Simulation summary

We ran G0W0 from r2SCAN on Ni2GeO4 (space group Fd-3m, cubic) (start: r²SCAN) and found that its QP gap Eg from r2SCAN-based G0W0 is 3.65 eV, its smallest same-spin direct gap from G0W0 on top of r²SCAN is 3.65 eV, its energy separation between spin-up and spin-down conduction band edges from one-shot GW on r2SCAN is 0.00 eV and its valence band edge spin splitting (G0W0 on r2SCAN) is 0.00 eV.

We ran G0W0 from r2SCAN on LaMnSbO6 (space group P312, trigonal) (start: r²SCAN) and found that its QP gap Eg from r2SCAN-based G0W0 is 4.47 eV, its smallest same-spin direct gap from G0W0 on top of r²SCAN is 4.48 eV, its energy separation between spin-up and spin-down conduction band edges from one-shot GW on r2SCAN is 0.00 eV and its valence band edge spin splitting (G0W0 on r2SCAN) is 0.00 eV.

We ran G0W0 from r2SCAN on Fe2TiO5 (space group Cmcm) (start: r²SCAN) and found that its QP gap Eg from r2SCAN-based G0W0 is 2.85 eV, its smallest same-spin direct gap from G0W0 on top of r²SCAN is 2.87 eV, its energy separation between spin-up and spin-down conduction band edges from one-shot GW on r2SCAN is 0.00 eV and its valence band edge spin splitting (G0W0 on r2SCAN) is 0.00 eV. When Fe2TiO5 (Cmcm) is measured, the band gap is 2.18 eV.

When MgVO3 (space group Cmcm, orthorhombic) (start: r²SCAN) is calculated with G0W0 from r2SCAN, the QP gap Eg from r2SCAN-based G0W0 is 3.59 eV, the smallest same-spin direct gap from G0W0 on top of r²SCAN is 3.60 eV, the energy separation between spin-up and spin-down conduction band edges from one-shot GW on r2SCAN is 0.00 eV and the valence band edge spin splitting (G0W0 on r2SCAN) is 0.00 eV.